{"compound": "As1 K1 Mn2 Se1", "space_group": "I4mm, no. 107", "method": "r²SCAN", "calculated lowest direct bandgap [eV]": 1.31}